Compound & Symmetry & System & Functional & Remark & Result \\
\hline
Os2Al3 & I4/mmm & free-standing 0.36 nm thick (101) film, 6 atomic layers, both faces Al-terminated and cut 0.59 Å above the next Al layer, 300 K, current along [010] & PBEsol on rescaled r²SCAN geometries & not checked against measurements & Sharvin conductance per unit width 2.71 G₀/nm; G_ballistic/A 0.578 ×10¹⁵ S/m²; ratio of ballistic conductance per cross-sectional area to that of the bulk 1.04; (σ/τ)/(σ/τ)_bulk at equal constant τ 0.566 \\
Al1 Pt1 & P213, #198 & free-standing 1.22 nm thick (100) film, 10 atomic planes, top and bottom Al/Pt-terminated and truncated 0.92 Å above the next Al/Pt plane, ordered F adatoms on the top face at a coverage of 4.2 nm⁻², 300 K, in-plane transport along the less conducting <100> axis & PBEsol on rescaled r²SCAN geometries & not checked against measurements & ballistic conductance per unit width for a Fermi level shift of -0.2 eV 5.47 G₀/nm; ballistic conductance per unit width for a Fermi level shift of -0.1 eV 3.64 G₀/nm; ballistic conductance per unit width for a Fermi level shift of +0.1 eV 4.61 G₀/nm; ballistic conductance per unit width for a Fermi level shift of +0.2 eV 4.89 G₀/nm \\
titanium aluminide (TiAl) & P4/mmm, #123 & free-standing 2.31 nm thick (111) film, 10 atomic monolayers, 300 K, J ∥ [11-2], 4-atom cell indexing & RPBE on rescaled r²SCAN geometries & not checked against measurements; a lower magnetic state may have been missed; functionals differ widely on its moments & Sharvin conductance per unit width 13.5 G₀/nm; G_ballistic/A 0.447 ×10¹⁵ S/m²; ratio of ballistic conductance per cross-sectional area to that of the bulk 0.560; (σ/τ)/(σ/τ)_bulk at equal constant τ 0.360; majority-spin ballistic conductance fraction G_maj/(G_maj + G_min) 56 % \\
ScAl & Pm-3m & free-standing 1.86 nm thick (100) film, 11 atomic layers, both faces Al-terminated, 300 K, current along [010] & RPBE on rescaled r²SCAN geometries & not checked against measurements & ballistic conductance per unit width for a Fermi level shift of -0.2 eV 10.3 G₀/nm; ballistic conductance per unit width for a Fermi level shift of -0.1 eV 9.92 G₀/nm; ballistic conductance per unit width for a Fermi level shift of +0.1 eV 8.51 G₀/nm; ballistic conductance per unit width for a Fermi level shift of +0.2 eV 8.95 G₀/nm \\
cobalt monosilicide (CoSi) & P213, #198 & free-standing 3.07 nm thick (100) film, 56 atomic layers, both surfaces Co/Si-terminated and cut 1.32 Å above the next Co/Si plane, T = 300 K, transport along the lower-conductivity in-plane <100> direction & PBEsol on rescaled r²SCAN geometries & not checked against measurements; functionals differ widely on its moments & Sharvin conductance per unit width 5.35 G₀/nm; G_ballistic/A 0.135 ×10¹⁵ S/m²; ratio of ballistic conductance per cross-sectional area to that of the bulk 1.78; (σ/τ)/(σ/τ)_bulk at equal constant τ 1.37; majority-spin ballistic conductance fraction G_maj/(G_maj + G_min) 45 % \\
niobium arsenide (NbAs) & I41md, #109 & free-standing 0.68 nm thick (112) film, thickness: 6 atomic layers, non-equivalent faces, top termination: Nb, top-side adsorbate: H (ordered, 3.2 atoms/nm²), T = 300 K, J ∥ [1-10] & RPBE on rescaled r²SCAN geometries & not checked against measurements; functionals differ widely on its moments; very sensitive to the Fermi level & ballistic conductance per unit width for a Fermi level shift of -0.2 eV 1.75 G₀/nm; ballistic conductance per unit width for a Fermi level shift of -0.1 eV 1.56 G₀/nm; ballistic conductance per unit width for a Fermi level shift of +0.1 eV 1.60 G₀/nm; ballistic conductance per unit width for a Fermi level shift of +0.2 eV 2.59 G₀/nm \\
niobium (Nb) & Im-3m, #229 & free-standing 0.7 nm thick (110) film, slab of 3 atomic layers, ordered N adlayer (6.4 atoms/nm²) on the top surface, 300 K, transport along [001] & r²SCAN & not checked against measurements & Sharvin conductance per unit width 10.6 G₀/nm; G_ballistic/A 1.17 ×10¹⁵ S/m²; ratio of ballistic conductance per cross-sectional area to that of the bulk 0.612; (σ/τ)/(σ/τ)_bulk at equal constant τ 0.505; ballistic conductance normalized to the clean-film value in the same crystallographic direction 0.689 \\
CoSi2 & Fm-3m & free-standing 0.61 nm thick (111) film, 6 atomic layers, both faces Si-terminated and cut 0.77 Å above the next Co layer, with 8.2 F atoms/nm² adsorbed in an ordered layer on the top face, 300 K, current along [10-1] & RPBE on rescaled r²SCAN geometries & not checked against measurements & ballistic conductance per unit width for a Fermi level shift of +0.1 eV 3.94 G₀/nm; ballistic conductance per unit width for a Fermi level shift of +0.2 eV 4.37 G₀/nm \\